First-principles data

1. C9H8BrNO2 (space group P-1): r²SCAN+rVV10 occupation n_2p per N atom 1.9, mean energy of the filled nitrogen 2p states measured from the valence band edge -7.84 eV, occupation n_4p per Br atom 5.0, mean energy of the filled bromine 4p states measured from the valence band edge -2.22 eV
2. Rb3LiU2Se6 (space group C2/m): r²SCAN+rVV10 degree of spin polarization of the current 100 %
3. Sc6RuAs2 (space group P-62m): r²SCAN intensity reflection coefficient at 450 nm 40 %, intensity reflection coefficient at 550 nm 35 %, intensity reflection coefficient at 633 nm 44 %, intensity reflection coefficient at 650 nm 46 %
4. DyPdGa (space group Pnma): r²SCAN V_zz(Pd) 11.5 ×10²¹ V/m², EFG asymmetry (Pd) 0.27, unsigned quadrupole coupling constant (QCC) of Pd 183 MHz, Pd NQR frequency ν_NQR (highest line) 54.1 MHz, V_zz(Ga) 7.03 ×10²¹ V/m², EFG asymmetry (Ga) 0.14
5. Y2AgSi (space group Amm2): r²SCAN shear modulus G 45.2 GPa, Young's modulus of elasticity 113 GPa, Poisson ratio 0.26, D_calc 5.47 g/cm3, K 77.2 GPa, universal anisotropic index 0.35
6. CoNi2 (space group Immm): r²SCAN spectral width of the hyperbolic regime 0.00 eV, mean imaginary dielectric constant ε₂ due to interband transitions at wavelengths of 800 to 2500 nm 47
7. ScIn3F6 (space group I4/m): r²SCAN effective mass of electrons 0.49 m_0
8. TiVO4 (space group C2): r²SCAN+U shifted to the HSE06 gap long-wavelength limit of the optical refractive index n_∞ 2.36, clamped-ion dielectric permittivity ε(∞) 5.59, refractive index at 589 nm 2.61, long-wavelength Δn 0.194, Δn at 589 nm 0.452, E_onset (direct absorption, α = 1/μm) 2.12 eV
9. TaWFe4 (space group F-43m): r²SCAN plasma frequency 3.22 eV, square root of the mean-square Fermi velocity 3.32 ×10⁵ m/s, bulk resistivity × electron mean free path 16.4 ×10⁻¹⁶ Ω m², degree of spin polarization of the current -47 %
10. Sc3FeCo8 (space group R3m): r²SCAN V_zz(Fe) -0.91 ×10²¹ V/m², EFG asymmetry (Fe) 0.00
11. MnInCrO4 (space group Imma): r²SCAN+U electron effective mass along [010] 0.35 m_0, electron effective mass m_e* along the c direction 0.36 m_0, electron effective mass along the a axis 0.39 m_0
12. C2H10N2OS3W (space group P21/c): r²SCAN+rVV10 average partial charge on nitrogen by Bader partitioning -1.15 e, average partial charge on hydrogen by Bader partitioning 0.33 e, average partial charge on tungsten by Bader partitioning 2.11 e, average partial charge on carbon by Bader partitioning 0.29 e, average partial charge on oxygen by Bader partitioning -1.07 e, average partial charge on sulfur by Bader partitioning -0.86 e
13. PdAgAu2 (space group P4/mmm): r²SCAN V_zz(Pd) -1.35 ×10²¹ V/m², EFG asymmetry (Pd) 0.00, unsigned quadrupole coupling constant (QCC) of Pd 21.5 MHz, Pd NQR frequency ν_NQR (highest line) 6.45 MHz, V_zz(Ag) 0.66 ×10²¹ V/m², EFG asymmetry (Ag) 0.00
14. HfP2Se6 (space group R3): r²SCAN+rVV10 electron effective mass in the ab plane 1.4 m_0, electron effective mass m_e* along the c direction 3.5 m_0
15. MnFeCl5 (space group C2/c): r²SCAN+U+rVV10 magnetization M 0.00 Bohr magnetons per atom
16. VO2F (space group Pnma): r²SCAN + spin-orbit coupling valence-band spin splitting 0.00 meV, linear spin-splitting coefficient for holes 0.00 eV Å, conduction-electron spin splitting 0.00 meV, spin-splitting coefficient α_CB 0.00 eV Å
17. CaMgAu5 (space group I-4m2): r²SCAN plasma frequency 5.08 eV, square root of the mean-square Fermi velocity 7.66 ×10⁵ m/s, bulk resistivity × electron mean free path 15.5 ×10⁻¹⁶ Ω m², minimum plasma frequency 4.85 eV, maximum plasma energy ħω_p 5.19 eV, ρλ along the most favorable axis 15.5 ×10⁻¹⁶ Ω m²
18. YPtAl4 (space group Cmcm): r²SCAN average partial charge on yttrium by Bader partitioning 1.57 e, average partial charge on platinum by Bader partitioning -4.37 e, average partial charge on aluminum by Bader partitioning 0.70 e
19. Fe3Al2B2 (space group P2/m): r²SCAN average partial charge on iron by Bader partitioning -0.63 e, average partial charge on aluminum by Bader partitioning 1.77 e, average partial charge on boron by Bader partitioning -0.82 e
20. Tl2BiSbSe4 (space group Imma): r²SCAN+rVV10 Tl 6s projected DOS at the Fermi level (states/eV per Tl atom) 0.002, Tl 6p projected DOS at the Fermi level (states/eV per Tl atom) 0.003, Bi 6s projected DOS at the Fermi level (states/eV per Bi atom) 0.00, Bi 6p projected DOS at the Fermi level (states/eV per Bi atom) 0.005, Sb 5s projected DOS at the Fermi level (states/eV per Sb atom) 0.003, Sb 5p projected DOS at the Fermi level (states/eV per Sb atom) 0.008
21. L12 FePd3 (space group Pm-3m): r²SCAN + spin-orbit coupling orbital moment of Fe for a-axis magnetisation 0.057 Bohr magnetons, orbital moment of Pd for a-axis magnetisation 0.031 Bohr magnetons
22. Eu2Mg(BO3)2 (space group C2/m): r²SCAN shifted to the HSE06 gap calculated absorption onset energy minus bandgap 0.17 eV, E_onset (direct absorption, α = 10/μm) 3.42 eV, absorption coefficient at 589 nm from direct transitions 0.00 per μm, ideal PCE at 0.5 μm absorber thickness (direct transitions only) 7.3 %
23. MgPd2 (space group Pnma): r²SCAN (remark: metallic, and in good metals electrons carry most of the heat) electronic thermal conductivity κ_e at 300 K estimated using the Wiedemann-Franz law 150 W/m-K, Pugh's ratio B/G 2.94, compressional wave velocity 4.65 km/s, transverse acoustic velocity 2.25 km/s, average sound speed v_avg 2.53 km/s, T_D 303 K, κ_ph,min 0.83 W/m-K
24. Cr2P3 (space group C2/m): r²SCAN worst-axis ρ_0λ 99.5 ×10⁻¹⁶ Ω m²